Simulation summary

orthorhombic MoO₃, Ag incorporated on the Mo sublattice (Ag_Mo), x_Ag = 12.5% by r2SCAN+rVV10 -> total spin moment per cell 3 μ_B, largest local magnetic moment (spin contribution) 0.937 μ_B
rhombohedral InGaZnO₄ [R3m, #160], Br incorporated on the O sublattice (Br_O) (next to 3 Ga), 1-in-28 replacement by DFT-r2SCAN -> substitution energy E_sub 6.15 eV
orthorhombic ZrTiNi₂InSb [Fdd2, #43] by DFT-PBEsol (remark: doubtful) -> conduction-band effective mass 0.58 m_e
monoclinic Sc₆As₄SeS [C2, #5] by DFT-PBEsol -> volume 19.4 Å^3/atom